Computed values

Task: estimate the r2SCAN+D4 result for a (0001)-oriented BiGeTe$_3$ surface (P$\bar{3}$1m, #162).
Answer: ionization potential 5.26 eV

Task: estimate the r2SCAN+rVV10 result for a (100)-oriented GaZn$_2$O$_2$N surface (Cmc2$_1$, #36).
Answer: ionization potential 5.77 eV

In the lab, GaN (P63mc) shows an ionisation energy of 7.5 eV (p-type; sum of electron affinity and band gap).
Task: estimate the r2SCAN+rVV10 result for a (110)-oriented zincblende GaN surface (F$\bar{4}$3m, #216).
Answer: ionization potential 5.97 eV

Q: What does r²SCAN give for a (100)-oriented zircon-type ZrSiO$_4$ surface?
A: The ionization potential is 7.73 eV.

Q: What does r²SCAN give for a (211)-oriented Ca$_4$NaB$_3$N$_6$ surface (Im$\bar{3}$m, #229)?
A: The ionization potential is 4.50 eV.